[PET-MAD-S 1.6 (machine-learned potential)] tetragonal Ir2Ti2La (I4/mmm): mean atomic volume = 20.1 Å³/atom
[mBEEF] AgMgRhH6 (F-43m): hole conductivity effective mass (directional harmonic mean) = 0.940 m_0
[DFT-HSE06] orthorhombic AgBaO2 (Cmcm), on the lattice of BaRhO2: near-Fermi-level density of states (DOS, window half-width ≈ 0.2 eV) = 0.278 states/eV per atom
[rVV10] orthorhombic OsNO2F6 (Cmmm), at 6 GPa: lowest q = 0 optical phonon frequency ν_opt (minus sign if imaginary) = -56.03 1/cm
[r2SCAN+SOC] rhombohedral GaAuCaBa (R3m): mean atomic volume = 34.3 Å³/atom
[DFT (LDA)] orthorhombic ordered Cd0.6Hg0.4Te (Imm2): mean atomic volume = 33.7 Å³/atom
[DFT-HSE06] YAgAs (P63/mmc): calculated VBM–CBM gap = 0.00 eV
[DFT-HSE06] tetragonal NiTa (P4/nmm), -0.75% biaxial strain in the (001) plane: calculated VBM–CBM gap = 0.00 eV